HSE06 on r2SCAN geometries run on amorphous InGaZnO4 cooled from the melt at 270 K/ps, O atom (of a hydroxyl; neighbours Zn at 2.05 Å (which has 4 O), In at 2.22 Å (5 O), In at 2.25 Å (6 O); H at 0.966 Å; 0.97 Å from the defect) at interstitial H (charge +1; as a hydroxyl; nearest metals Zn at 2.5 Å, In at 2.8 Å, In at 2.8 Å, Ga at 3.0 Å and In at 3.1 Å) (remark: such values missed their lab check; a learned potential made the glass) finished: oxygen-17 quadrupolar coupling C_Q = -6.39 MHz, electric-field-gradient (EFG) asymmetry η = 0.26
B2GP-PLYP-D3(BJ)//ωB97X-D3(BJ) run on gas-phase ion-pair formation e⁻ + BMe2(OCH2CF3) → BMe2⁺ + OCH2CF3⁻ + e⁻ (remark: not checked against measurements) finished: thermochemical threshold at 0 K = 9.39 eV